Simulation summary

Crystal	Space group	System	Functional	Remark	Result
reactant complex (RC) for the ligand-exchange reaction Hf(CH₃O)(CH₃)₃ + Al(CH₃)₃ → Hf(CH₃)₄ + Al(CH₃O)(CH₃)₂ in the gas phase	-	total electron spin 0	r²SCAN-D4//ωB97X-D3(BJ)	not checked against measurements	enthalpy relative to the separated reactants at 298 K -80.9 kJ/mol
extra In atom at an interstitial site near the amorphous HfO₂/amorphous In₃GaZn₂O₈ interface	-	interface 1, 0.5 Å into a-HfO₂, charge +3: bonded to 5 O, charge +1: bonded to 5 O + 1 Zn	TASK	one site in one model; includes a wider rearrangement of the stack; the defect moves or rebonds away from this site; not converged with the cell's size; the same calculation in HSE06 missed its lab check	Hubbard U of the defect level, U_eff, with q = +2 as the middle charge state -1.81 eV
ordered In₀.₅Al₀.₅P	P-4m2	Ce_{In}	r²SCAN with HSE06 band edges	such peaks were too low in GaN; not checked against measurements	luminescence peak if a centre of charge +1 captures an electron radiatively 1.68 eV
clean GaN(10-10), with one Mg atom in the nearest like top site that isn't bonded to the site	-	reaction Ga(CH3)3(g) → Ga(CH3)2* + CH3* (dissociative adsorption; Ga(CH3)2 goes to the N atom and CH3 to the Ga atom) at two bonded surface atoms (bare Ga and bare N), 1.32 nm² cell	HSE06-D3(BJ)//r²SCAN+rVV10	not checked against measurements	reactant adsorption energy (negative if bound) -2.00 eV; E(product) − E(separated reactants) -2.56 eV
hydroxylated monoclinic ZrO2(-111), with 4.5 bridging OH per nm²	-	N atom (in C4H11N2Zr; bonded to 2 C and Zr, and to Zr of the surface) of the adsorbed product of the step O-Zr(NMe2)3* → O-Zr(NMe2)(NMeCH2)* + HNMe2 (earlier: Zr(NMe2)4 binds at O-H and loses NMe2 as HNMe2), coverage 0.75 per nm²	r²SCAN ΔSCF on r²SCAN+rVV10 geometries	its lab check passed, but had no case like this; the product may have lower forms	N 1s binding energy (referenced to the vacuum level of the adsorbate-free surface, calibrated to one measured line) 402.61 eV
amorphous indium gallium zinc oxide with an atomic ratio of In:Ga:Zn = 1:4:1	-	O atom (bonded to 3 In; 2.46 Å from the defect) at an O vacancy (charge +2; the missing O was bonded to 3 In and 1 Ga; nearest metals In at 2.4 Å, In at 2.5 Å, In at 2.5 Å, Ga at 2.5 Å and Ga at 3.2 Å)	LAK on r²SCAN geometries	such values missed their lab check; a learned potential made the glass; includes a lasting rearrangement of the glass	¹⁷O NMR quadrupolar coupling parameter C_Q 4.83 MHz
monoclinic hafnium dioxide	-	(Hᵢ + La_{Hf}) complex, ground-state structure at each charge state q	DD-r²SCAN	the supercell may bias an open shell's anisotropy; not checked against measurements	slope of defect formation energy vs. (001) biaxial tensile strain, charge state +1, Fermi level at VBM -262 meV/%; dE_f/dε (uniaxial stress ∥ [100], tensile ε > 0, q = +1, EF = E_VBM) -15 meV/%
amorphous indium gallium zinc oxide with an atomic ratio of In:Ga:Zn = 10:1:1	-	O atom (bonded to 4 In; 2.95 Å from the defect) at an O vacancy with one H 2.5 Å away (charge -1; as H on metal; the missing O was bonded to 2 In and 1 Ga; the metals nearest to the vacant site are In at 1.4 Å, Ga at 1.6 Å, In at 2.2 Å, In at 3.2 Å and In at 3.5 Å)	HSE06 on r²SCAN geometries	such values missed their lab check; a learned potential made the glass; metals trap two of the electrons, and in HSE06 such forms are almost never as stable as charge +1	¹⁷O NMR quadrupolar coupling parameter C_Q -2.12 MHz
bare ZrN(100) surface	-	ordered monolayer of the carboxylic acid C19H38O2 (R-COOH → RCOO* + ½ H2, R = octadecyl), coverage 3.82 molecules nm⁻², 2 per surface cell	r²SCAN+rVV10 on rev-vdW-DF2 geometries	this kind of calculation missed its lab check; such changes were mostly too negative	work function change upon coating 0.25 eV
molybdenum monocarbide (MoC)	P-6m2	silver diffusion via vacancies, substitutional on the C site, paired with a C vacancy, chemical potentials limited by the elemental phases or spontaneous vacancy formation, competing compounds neglected	DFT-r2SCAN	this method missed its lab check; an upper bound; diffusion in real samples may be far faster	Q with thermal equilibrium vacancies (Mo-rich limit) 3.88 eV; Q with thermal equilibrium vacancies (C-rich limit) 4.31 eV
gas-phase protolysis Al(CH₃CH(CH₃)O)(CH₃)(NH₂) + NH₃ → Al(CH₃CH(CH₃)O)(NH₂)₂ + CH₄	-	-	PBE0-D3(BJ)//ωB97X-D3(BJ)	-	H(products) − H(reactants) at 298 K -79.0 kJ/mol
Ru interstitial in a-GeO₂	-	-1 charge state, Fermi level at the middle of the gap, averaged over supercells using the most stable site in each	DFT-r2SCAN	not checked against measurements; a learned potential made the glass	insertion energy relative to bulk Ru 3.69 eV; E_sol vs. isolated Ru atom -2.59 eV
Ti2N	P42/mnm	Cd on N's site	optB86b-vdW on r²SCAN geometries	not checked against measurements	solution energy of Cd relative to bulk Cd and N₂ 9.53 eV
α-cristobalite SiO₂(101) surface with 4.9 OCH₃ groups per nm²	-	etch step (*O)3Si(OCH3) + HF(g) + NH3(g) → (*O)2SiF(OCH3) + *OH + NH3(g) (HF breaking the Si-O back bond, with NH3 as the proton's relay), simulation box with 1.63 nm² in-plane area	rev-vdW-DF2//r²SCAN+rVV10	not checked against measurements	energy change on co-adsorbing the two unreacted molecules (negative means bound) -1.07 eV; E(separated products) − E(separated reactants) 0.48 eV; reaction energy ΔE at the most favourable site found (isolated reactants to isolated products) -0.34 eV; final-state energy relative to the separated reactants (products still adsorbed) -0.08 eV
atomic boron occupying a subsurface interstice of silicon/titanium-terminated Ti₅Si₃(0001)	-	B areal density 2.1 nm⁻², energetically preferred site in the top 2.15 Å of the solid	r²SCAN+rVV10 on rescaled rev-vdW-DF2 geometries	the same calculation in rev-vdW-DF2 missed its lab check on pure metals; the slab may have a lower magnetic state	incorporation energy of B with μ_B = E(BH₃) − 3/2 E(H₂) (gas-phase molecules, negative when exothermic) -2.61 eV; energy referenced to boron adsorbed on the surface -2.25 eV
sinoite (disilicon dinitride oxide)	-	(C_{N} + B_{Si}) complex, charge -1, spin 1/2, about C1 symmetry, nucleus: C with 1 B at 1.63 Å and 2 Si at 1.81 Å, part of the defect and with the most spin	DFT-HSE06	-	¹³C hyperfine tensor eigenvalue with the smallest absolute value -2.40 MHz; intermediate-magnitude principal value of the ¹³C hyperfine tensor -2.57 MHz; largest-magnitude principal component of the carbon-13 HFC tensor 199 MHz; core-polarization contribution to the ¹³C isotropic hyperfine coupling constant -76.0 MHz
the reaction Pt(CH3)2(CO)2(g) + HCOOH(g) → Pt(s) + CO2(g) + 2 CO(g) + 2 CH4(g)	-	-	rev-vdW-DF2	this method missed its lab check, putting depositions too far uphill	reaction energy without zero-point or thermal corrections -0.77 eV; Gibbs free energy change at 200 °C for gaseous reactants and products each at 1 bar -2.63 eV; Gibbs free energy change at 300 °C for gaseous reactants and products each at 1 bar -2.98 eV; Gibbs free energy change at 400 °C for gaseous reactants and products each at 1 bar -3.32 eV
amorphous In-Zn-O with In:Zn = 5:1	-	O atom (neighbours In at 2.09 Å (which has 5 O), In at 2.10 Å (5 O), In at 2.27 Å (6 O), In at 2.34 Å (5 O); 2.43 Å from the defect) at an O vacancy holding one H (charge -1; as H on metal; the missing O was bonded to 4 In; nearest metals In at 2.0 Å, In at 2.2 Å, In at 2.3 Å, In at 2.4 Å and Zn at 3.3 Å)	LAK on r²SCAN geometries	such values missed their lab check; a learned potential made the glass; it may ionize in a larger cell; metals trap two of the electrons, and in HSE06 such forms are almost never as stable as charge +1	¹⁷O NMR quadrupolar coupling parameter C_Q 1.94 MHz; asymmetry parameter of the nuclear quadrupole interaction 0.05
diamond(111), with one H on each top C atom, after adsorbing 18.3 O per nm²	-	reaction H2O(g) → O(surface) + H2(g), periodic surface cell, 0.88 nm² in area	r²SCAN+rVV10	this method missed its lab check on metals	mean ΔE_rxn from zero up to this coverage 0.97 eV
solid SeOF2	-	molecular crystal, space group Pca21, 4 formula units per primitive cell	rev-vdW-DF2	this method missed its lab check on differences between like compounds; the crystal's bond lengths may be wrong, to judge by measurements	ZPE correction to the sublimation energy -3.0 kJ/mol
aqueous cleavage of the Si-H bond of SiH(NH2)2-H (a cluster model of hydrogen-rich nitride or polysilazane) by water	-	model with 3 extra explicit waters, reacting associatively in pure water	DLPNO-CCSD(T)/CBS//B3LYP-D4 plus ωB97M-V/SMD solvation	this method missed its lab check; another path, with a much lower barrier, may be taken instead	Gibbs free energy barrier at 25 °C (largest rise from the reactants or any preceding minimum) 79.2 kJ/mol; log₁₀(k_TST/s⁻¹) per bond (pure H₂O, 25 °C) -1.1
surface reaction SiCl₂F₂* → SiClF₂* + Cl* over ZrSi₂(021), Si-terminated, axes c < a < b	-	-	optB88-vdW//rev-vdW-DF2	not checked against measurements	surface reaction energy ΔE, each adsorbate in its own cell -1.46 eV
Ni(CH₂CHCH₂)₂ (g) + 17 O₃ (g) = Ni (s) + 6 CO₂ (g) + 17 O₂ (g) + 5 H₂O (g)	-	-	RPBE//rev-vdW-DF2	this method missed its lab check, putting depositions too far uphill	reaction energy without zero-point or thermal corrections -60.94 eV; Gibbs free energy change at 200 °C for gaseous reactants and products each at 1 bar -67.37 eV; Gibbs free energy change at 300 °C for gaseous reactants and products each at 1 bar -68.78 eV; Gibbs free energy change at 400 °C for gaseous reactants and products each at 1 bar -70.16 eV
gaseous Se(vinyl)	-	name: vinylselenium	binary-encounter-Bethe (BEB) theory on G0W0 levels//ωB97X-D3(BJ)	this method missed its lab check	peak total electron-impact ionisation cross-section 9.75 Å²